{"compound": "TiN(100) (bare) versus OH-terminated a-SiO2 at 4.1 per nm²", "system": "initial uptake of tricarbonyl(cycloheptatriene)molybdenum after the inhibitor butanal (100 Pa; a layer with a one-molecule gap in each cell wherever it stays), precursor at 10 Pa", "method": "transition-state theory on rev-vdW-DF2//r2SCAN+rVV10 (no better than guessing on published processes)", "remark": "this method missed its lab check on sticking probabilities; first steps on ideal surfaces, not a film's selectivity; one patch of a glass that a learned potential made; the limits are for a further step that takes 1 s or no time; the slab has a lower form; this approach missed its lab check on selectivity; uptake on SiO2 may be too low; uptake on TiN(100) is rough", "lower bound on log₁₀(r_TiN(100)/r_SiO2) at 150 °C": -21.5, "lower bound on log₁₀(r_TiN(100)/r_SiO2) at 250 °C": -17.6, "lower bound on log₁₀(r_TiN(100)/r_SiO2) at 350 °C": -15.0, "upper limit of log10 of the uptake rate on TiN(100) over that on SiO2 at 150 °C": -19.7, "upper limit of log10 of the uptake rate on TiN(100) over that on SiO2 at 250 °C": -13.7, "upper limit of log10 of the uptake rate on TiN(100) over that on SiO2 at 350 °C": -9.7}